Computed values

## Hf24Ga6SiC17 [#157]
DFT (r2SCAN) results
lattice constant a: 5.750 Å
lattice constant c: 24.56 Å

## Sc4TiN4 [#87], Zr-on-Sc substitution (Zr_{Sc}), 1 of 16 replaced
r2SCAN+SOC results
density of states within about 0.4 eV of the Fermi level: 0.435 states/eV per atom

## β′-Mg9Si5, Zn-on-Si substitution (Zn_{Si}) (site 2 of 3), 1 of 10 replaced
DFT (PBEsol) results
density of states within about 0.4 eV of the Fermi level: 0.235 states/eV per atom

## Li2Ba2ZrS5(010) surface [#12], slab thickness = 4.0 Å
mTASK results
ionization energy: 5.5 eV

## RbAgO2 [#63], P-on-O substitution (P_{O}), 1 of 16 replaced
hybrid DFT (HSE06) results
calculated widest gap near the Fermi level: 2.208 eV
calculated gap between filled and empty levels: 2.208 eV
net spin moment of the cell: 1 μB
largest spin moment on one atom: 0.478 μB

## Hf2Ta3VC6 [P3m1], neutral Ta vacancy (site 2 of 3), 48-atom cell
DFT (PBEsol) results
density of states within about 0.4 eV of the Fermi level: 0.287 states/eV per atom

## Y2HfGa2(100) surface [#127], slab thickness = 7.3 Å
hybrid DFT (HSE06) results
calculated band gap: 0.0 eV

## brownmillerite-type Ca2Al2O5
hybrid DFT (HSE06) results
volume: 11 Å³/atom

## PtS [#84], Ir-on-Pt substitution (Ir_{Pt}) (site 1 of 3), 1 of 16 replaced
vdW-DF2 results
remark: doubtful: it includes the strain energy of another functional's geometry
substitution energy: 1.2 eV

## Fe2RuNi2Cu [#5]
PET-OMat-S (machine-learned potential) results
transverse speed of sound in a polycrystal: 2.825 km/s
elastic Debye temperature: 412.9 K

## ZrPt4Pd(010) surface [#63], slab thickness = 5.9 Å
DFT (LDA) results
work function: 4.8 eV

## TiRuRhAl(110) surface [#216], slab thickness = 10.6 Å
WC results
work function: 4.5 eV